With MACE-MPA-0 (machine-learned potential), we obtain for W2CuPt (space group Pmmm) a mean atomic volume of 14.8 Å³/atom.
Calculations on SrNiCuSi (space group No. 187) with PET-OMat-S (machine-learned potential) yield a mean atomic volume of 19.2 Å³/atom.
Calculations on Sc2AlN3 (space group Pmmm) with r2SCAN yield a mean atomic volume of 10.5 Å³/atom.
With LDA, we obtain for SnSi3O8 (space group No. 47) a mean atomic volume of 8.8 Å³/atom.
With LDA, we obtain for AlBNP (space group No. 156) (under an applied pressure of 10 GPa) a mean atomic volume of 10.7 Å³/atom.
Calculations on Mg4RhAg (space group No. 123) (under an applied pressure of 3 GPa) with HISS+SOC yield a mean atomic volume of 17.3 Å³/atom.
Calculations on Sr4GeTeI2 (space group No. 10) (ε_[100] = -3%, uniaxial) with PBEsol+D3(BJ) yield a mean atomic volume of 34.5 Å³/atom.
With PBEsol, we obtain for K2NaP (space group F-43m) a mean atomic volume of 26.5 Å³/atom.
With rigid-ion Morse (force field), we obtain for Mg3Zn2O5 (space group C2/m) (-1.5% biaxial strain in the (010) plane) a mean atomic volume of 9.2 Å³/atom.
With HSE06+D3(BJ), we obtain for AlSbSe3 (space group C2/m) a mean atomic volume of 26.2 Å³/atom.
Calculations on TaNbF8 (space group No. 65) with rVV10 (remark: doubtful: it relaxed to a cell whose proportions differ from the given one's by over 8%) yield a mean atomic volume of 13.4 Å³/atom.
With r2SCAN, we obtain for Zr2Nb (space group Cmcm) a mean atomic volume of 21.5 Å³/atom.
Calculations on Sc3SeP2 (space group Immm) with PET-OMat-S (machine-learned potential) yield a mean atomic volume of 19.3 Å³/atom.
With PBEsol, we obtain for Ta2NbMo3 (space group No. 166) a mean atomic volume of 17.0 Å³/atom.
With LDA, we obtain for Mg3ZnO4 (space group No. 156) (biaxial ε∥ = +0.75%, (0001) plane) a mean atomic volume of 11.7 Å³/atom.
Calculations on CaMoN2 (space group No. 194) with HSE06 yield a mean atomic volume of 11.0 Å³/atom.